YHBrI [P-3m1, #164] by DFT-r2SCAN -> theoretical E_gap 3.52 eV
MgNi5Sn [P4/mmm] by DFT-HSE06 -> theoretical E_gap 0.00 eV
W4Nb [I4/m, #87] by HISS -> theoretical E_gap 0.00 eV
PtTa [Pm-3m, #221] by GAM -> theoretical E_gap 0.00 eV; vs experiment: PtTa (phase not stated): band gap 0 eV (a metal, no gap)
Ag2Ca [P6/mmm, #191] by HSE03 -> theoretical E_gap 0.00 eV
Ba2As2O7 [C2/m, #12] by revTPSS -> theoretical E_gap 3.90 eV
Ag2HgSiS3Se [Cm] by GW (G0W0@PBE) -> theoretical E_gap 1.00 eV
Tl2LaNaI6 [R3, #146] by DFT-HSE06 -> theoretical E_gap 4.07 eV